According to PET-OMAD-S (machine-learned potential), ordered Ge0.875Si0.125 in P3m1 (-1.5% uniaxial strain along [11-20]) has a strain energy of 1.842 meV atom⁻¹ and a uniaxial stress (+ tensile, − compressive) of -1.747 GPa.
According to PBEsol, PdSn in Pnma (-1% biaxial strain in the (100) plane) (remark: doubtful) has a strain energy of 1.419 meV atom⁻¹.
At the PET-OMAD-S (machine-learned potential) level, a sheet of ordered WS1.5Se0.5 (+1% uniaxial strain along a shortest lattice vector) shows a strain energy of 1.242 meV atom⁻¹ and an in-plane uniaxial stress (+ tensile, − compressive) of 1.308 N/m.
At the PBEsol level, SiO2 in C2/c (-2.25% biaxial strain in the (001) plane, other dimensions held) shows a strain energy of 4.296 meV atom⁻¹ and an average in-plane normal stress (+ tensile, − compressive) of -2.431 GPa.